Calculations on LaCoPt2Al2 in Cccm with GGA-PBEsol (remark: doubtful: the cell and its end members may not have kept one structure) yield a formation energy referenced to the P6/mmm phases of LaPt3Al2 and LaCo3Al2 of -31.82 meV atom⁻¹.